Simulation summary

## PdKRb₂Cl₄F₂ (C2/m)
DFT (LDA) results
computed bandgap: 0.00 eV

## Pt₂Nb (Immm), +1% uniaxial strain along [010]
DFT-HSE06 results
remark: without LO-TO splitting
highest Γ-point phonon frequency: 197 cm^-1

## ZnAgSbO₄ (I4̄)
DFT-r2SCAN results
remark: without LO-TO splitting
highest Γ-point phonon frequency: 744 cm^-1

## ordered HgIn₀.₅Al₀.₅I₂ (P1)
DFT-r2SCAN results
frequency of the lowest Γ-point optical mode (negative values denote imaginary frequencies): 11.59 cm^-1

## Ca₃BN₃ (P4/mmm)
rSCAN results
computed bandgap: 0.83 eV

## Ga₃AlYSr (R3m)
DFT-HSE06 results
bulk modulus B: 62 GPa

## RuSr₂N₂ (I4/mmm)
DFT-r2SCAN results
calculated density: 5.241 g/cm3
mean nearest-neighbor separation: 2.170 Å
length of lattice vector a: 3.909 Å
lattice parameter c: 12.62 Å
⟨dNN⟩ (Sr site, 5-fold coordination): 2.751 Å

## In2GaAlN4 (P3m1)
DFT-r2SCAN results
remark: without LO-TO splitting
highest Γ-point phonon frequency: 757 cm^-1

## MgYB₄ (P6/mmm), 1 + 1 superlattice
DFT (LDA) results
electronic density of states near the Fermi level (within about 0.4 eV): 0.293 states/eV per atom
directionally averaged bare plasma frequency: 4.233 eV
Drude ħω_p (ab-plane component): 4.398 eV
free-carrier plasma energy in the c direction: 3.881 eV
orientation-averaged ρλ product: 13.83 10⁻¹⁶ Ω m²
ρ0λ within the basal plane: 13.80 10⁻¹⁶ Ω m²

## Ti₂NiHfSi₄ (Pm)
mBEEF results
cell volume per atom: 14.9 Å³ per atom

## Sn₃CuSr₂ (Cm)
DFT-PBEsol results
room-temperature resistivity: 96.7 uOhm cm

## Ca2Co3Pt (R-3m)
WC results
cell volume per atom: 15.8 Å³ per atom